vdW-DF-cx predicts that InBP₂ (P3m1) has a density of states within about 0.4 eV of the Fermi level of 0.136 states/eV per atom.

PBE predicts that Ti₃Co₂NiSiGe₂ (Pm) has a density of states within about 0.4 eV of the Fermi level of 0.795 states/eV per atom and an energy of mixing from Ti3Co2NiSi3 and Ti3Co2NiGe3 in the Amm2 structure of 2.630 meV/atom.

PBEsol predicts that the neutral point defect Pt(In) (7-fold site) in Pt₃In₇ (Im3̄m) (40-atom simulation cell) has a density of states within about 0.4 eV of the Fermi level of 0.338 states/eV per atom.

PBEsol gives the point defect C(N) (next to 4 Hf and 2 Zr) in HfZr₂N₃ (I4/mmm) (16.7% C-doped) a density of states within about 0.4 eV of the Fermi level of 0.289 states/eV per atom.

r2SCAN gives the point defect Ga(Si) in SrAl₂Si₂ (P3̄m1) (1/12 substitution) a density of states within about 0.4 eV of the Fermi level of 0.158 states/eV per atom.

r2SCAN predicts that V₆BiSb₃ (R3m) has a density of states within about 0.4 eV of the Fermi level of 0.764 states/eV per atom.

LDA predicts that the point defect Sc(Hf) in D023 hafnium trialuminide (1/10 substitution) has a density of states within about 0.4 eV of the Fermi level of 0.277 states/eV per atom.

r2SCAN gives CoNiAl₂ (Pmma) a density of states within about 0.4 eV of the Fermi level of 0.512 states/eV per atom.

PBEsol gives As substituting for Si (next to 5 Ge and 5 W) in WGeSi (Cm) (1 in 12) a density of states within about 0.4 eV of the Fermi level of 0.216 states/eV per atom.

PBE+D3 gives KSnO3 (P4mm) (remark: doubtful) a density of states within about 0.4 eV of the Fermi level of 0.758 states/eV per atom.

PBE gives Co6NiPtSi8 (R3) a density of states within about 0.4 eV of the Fermi level of 0.362 states/eV per atom and an energy of mixing from Co3PtSi4 and Co3NiSi4 in the R3 structure of 1.251 meV/atom.

r2SCAN gives WTa (Ama2) a density of states within about 0.4 eV of the Fermi level of 0.822 states/eV per atom.

PBE gives ordered PtGe₀.₅Si₀.₅ (Pmc2₁) a density of states within about 0.4 eV of the Fermi level of 0.248 states/eV per atom.

SCAN gives Si7Ge3CSn3 (Cm) a density of states within about 0.4 eV of the Fermi level of 0.050 states/eV per atom.

LDA gives Zn substituting for Ni in Ni2B (I4/mcm) (1 in 16) a density of states within about 0.4 eV of the Fermi level of 0.543 states/eV per atom.

r2SCAN predicts that Ta substituting for Nb (site 1 of 5) in NbSiC2 (Pm) (10% Ta) has a density of states within about 0.4 eV of the Fermi level of 0.293 states/eV per atom.

PBE+D3 predicts that the point defect P(As) (next to 1 Be and 3 Ge) in BeGeAs₂ (R3m) (1/14 substitution) has a density of states within about 0.4 eV of the Fermi level of 0.068 states/eV per atom.

WC gives the point defect Pd(Co) (next to 5 Co, 2 Ge, 3 Ni and 3 Si) in Co₃NiSiGe (Pm) (16.7% Pd-doped) a density of states within about 0.4 eV of the Fermi level of 0.822 states/eV per atom, a spin polarisation near the Fermi level of -29.37 %, a net spin moment of the cell of 2.56 μB and a largest spin moment on one atom of 0.687 μB.

LDA predicts that VGaO₃ (R32) has a density of states within about 0.4 eV of the Fermi level of 0.427 states/eV per atom, a spin polarisation near the Fermi level of 94.77 % and a largest spin moment on one atom of 1.793 μB.

PBE predicts that Ti2CuAl (Pmmm) has a density of states within about 0.4 eV of the Fermi level of 0.995 states/eV per atom.

MS2 gives the neutral point defect Ga(Li) in B32 LiGa (32-atom simulation cell) a density of states within about 0.4 eV of the Fermi level of 0.206 states/eV per atom.

PBEsol gives Pb substituting for Ga (site 3 of 4) in Li2Ga2AlGe (P1) (1 in 8) a density of states within about 0.4 eV of the Fermi level of 0.221 states/eV per atom.

LDA predicts that Li₂Mg₄PtNi (R3̄m) has a density of states within about 0.4 eV of the Fermi level of 0.405 states/eV per atom.

rSCAN predicts that the point defect Bi(Si) (site 2 of 4) in TiTaSi₄ (P2₁/m) (6.25% Bi-doped) has a density of states within about 0.4 eV of the Fermi level of 0.429 states/eV per atom.

GFN1-xTB (tight binding) predicts that the neutral point defect W(Mo) (site 2 of 2) in NbWMo₂S₈ (Pmm2) (24-atom simulation cell) has a density of states within about 0.4 eV of the Fermi level of 0.380 states/eV per atom.

PBEsol gives the neutral point defect Zr(Hf) in HfZr₂TiN₄ (Pmm2) (32-atom simulation cell) a density of states within about 0.4 eV of the Fermi level of 0.344 states/eV per atom.

PBEsol gives the point defect Cu(Li) in LiMnAs (P4/nmm) (1/8 substitution) a density of states within about 0.4 eV of the Fermi level of 0.244 states/eV per atom, a net spin moment of the cell of 0.000 μB and a largest spin moment on one atom of 3.342 μB.

r2SCAN gives NiPtSi (P-62m) a density of states within about 0.4 eV of the Fermi level of 0.245 states/eV per atom.

optB86b-vdW gives AlB2-type HfB2 (P6/mmm) a density of states within about 0.4 eV of the Fermi level of 0.099 states/eV per atom.

PBE gives TaSTe (I-4m2) (remark: doubtful) a density of states within about 0.4 eV of the Fermi level of 0.636 states/eV per atom.

AM05 predicts that WSiC₂ (P3m1) has a density of states within about 0.4 eV of the Fermi level of 0.335 states/eV per atom.

r2SCAN+D3(BJ) gives the neutral point defect Va(S) (next to 2 Hf and 1 Ti) in HfTiS₂Se₂ (Pm) (24-atom simulation cell) (remark: doubtful) a density of states within about 0.4 eV of the Fermi level of 0.367 states/eV per atom.